DFT results

PET-MAD-S 1.6 (machine-learned potential) gives Ba2 Br2 C1 N2 (C2/m) an E_f of -1.76 eV/atom. BEEF-vdW predicts that B4 Ni1 Pd7 (Cm) has a V/N of 12.8 Å³/atom. PBEsol+U predicts that Cr_V in O4 Ti1 V1 (Pca21) (12.5% Cr doping) has a total magnetization of the cell of 9.001 μB and a maximum local spin moment of 2.942 μB. HSE06 gives Ga2 In3 N8 Y3 (Pm) a calculated largest energy gap near the Fermi level of 1.746 eV and a calculated HOMO-LUMO energy gap ΔEHL of 1.746 eV. PBEsol predicts that Al2 P1 Sb1 (I-42d) has a V/N of 24.4 Å³/atom. HSE06 gives a Mg1 Mn2 Rh3(110) slab (P4/mmm) (8.5-Å-thick slab) (remark: doubtful: it includes the strain energy of another functional's geometry) an E_surf of 1.65 J/m2. PBEsol predicts that In_Ag (q = 0) (5-fold site) in Ag3 In1 La2 Zn4 (P-4m2) (30-site supercell) has an electronic DOS in a window of about ±0.4 eV centered on the Fermi energy of 0.665 states/eV per atom. vdW-DF2 gives Cd1 Hg5 Se6 (P31m) a V/N of 31.9 Å³/atom.